{"compound": "(11-20) theta-TaN surface", "space_group": "#187", "system": "10.2-Å-thick slab", "method": "DFT (PBEsol)", "work function [eV]": 4.49, "observed": "TaN (phase not stated): work function 4.3 eV (film, approximate, gate metal)"}
{"compound": "In4PAs2Sb", "space_group": "#25", "method": "MACE-MPA-0 (machine-learned potential)", "volume [Å³ per atom]": 30.3}
{"compound": "(100) beta-Ga2O3 surface", "system": "12.1-Å-thick slab", "method": "MACE-MPA-0 (machine-learned potential)", "surface energy [J/m²]": 0.44}
{"compound": "MgZn2O3", "space_group": "#44", "method": "DFT (PBEsol)", "volume [Å³ per atom]": 11.8}